First-principles data

Crystal & System & Theory & Remark & Electronic dielectric constant along a & Clamped-ion permittivity along the b axis & cc component of the high-frequency dielectric tensor ε∞ \\
\hline
anatase TiO2 with 2 Er for Ti and 1 O vacancy in 12 formula units & lowest arrangement found, stress-free, space group P1, the ideal anatase cell's axes a ≤ b & PBEsol on r2SCAN+rVV10 geometries & this method missed its lab check & 5.85 & 5.34 & 5.36 \\
TiO2 (rutile) & (100) film at +3% biaxial strain, space group Pnn2, the ideal rutile cell's axes & DFT-LDA & the same calculation in PBEsol on the r2SCAN+rVV10 structure missed its lab check & 7.21 & 7.72 & 8.48 \\
rutile-based superlattice of TiO2 and ZrO2 layered parallel to the (110) plane & 2/1 cation-plane sequence, zero-stress P-1 structure, ideal rutile axis convention, a ≤ b & DFT-LDA & the same calculation in PBEsol on the r2SCAN+rVV10 structure missed its lab check; the rutile cell can't hold a distortion that may lower it & 6.01 & 5.97 & 7.07 \\
a (100) superlattice of rutile TiO2 and ZrO2 & 1 and 3 cation planes in turn, stress-free, space group P2, the ideal rutile cell's axes & PBEsol on r2SCAN+rVV10 geometries & this method missed its lab check & 5.32 & 5.34 & 5.72 \\
(In, Sb) co-doped rutile TiO2 with 2 In and 2 Sb on Ti sites in 8 formula units & stress-free C2/m cell, most stable ordering found, in the frame of the ideal rutile cell with a ≤ b & PBEsol on r2SCAN+rVV10 geometries & this method missed its lab check & 5.44 & 5.44 & 6.46 \\
rutile TiO2 with 1 Al for Ti and 1 Ta for Ti in 8 formula units & lowest arrangement found, (101) film clamped to the lattice of MoO2, space group P1, the ideal rutile cell's axes & DFT-LDA & the same calculation in PBEsol on the r2SCAN+rVV10 structure missed its lab check; for one orientation of the dopants & 5.88 & 6.10 & 7.40 \\
rutile TiO2 & (001) film clamped to the lattice of RhO2, space group P42/mnm, the ideal rutile cell's axes a ≤ b & PBEsol on r2SCAN+rVV10 geometries & this method missed its lab check & 7.65 & 7.65 & 8.68 \\
Ca-substituted Ruddlesden-Popper Sr3Ti2O7 (4 Ca on Sr sites per 2 f.u.) & lowest arrangement found, stress-free, space group Cmc21, the ideal Ruddlesden-Popper cell's axes a ≤ b & DFT-LDA & the same calculation in PBEsol on the r2SCAN+rVV10 structure missed its lab check & 5.52 & 5.52 & 5.30 \\
Zr-substituted perovskite SrTiO3 (3 Zr on Ti sites per 8 formula units) & single stress-free SQS cell, P1, axes apc ≤ bpc ≤ cpc & PBEsol on r2SCAN+rVV10 geometries & this method missed its lab check & 5.37 & 5.38 & 5.43 \\
a (110) superlattice of rock-salt SrO and BaO & 2 and 2 cation planes in turn, stress-free, space group Pmmn, pseudocubic axes a ≤ b & DFT-LDA & the same calculation in PBEsol on the r2SCAN+rVV10 structure missed its lab check & 4.11 & 4.11 & 4.18 \\
rutile-structured TiO2 with 2 aluminum substituted for titanium and 1 missing oxygen atom per 16 formula units & lowest arrangement found, (110) film at -2% biaxial strain, space group Fmm2, the ideal rutile cell's axes a ≤ b & GGA-PBEsol & the same calculation in PBEsol on the r2SCAN+rVV10 structure missed its lab check; the rutile cell can't hold a distortion that may lower it; for one orientation of the dopants & 5.93 & 5.93 & 7.35 \\
Ca3Ti2O7 member of the Ruddlesden-Popper homologous series & SG Cmc21, stress = 0, ideal RP axes a ≤ b & r2SCAN+rVV10 & not checked against measurements; from finite fields, so perhaps 2-3% low & 4.94 & 4.94 & 4.78 \\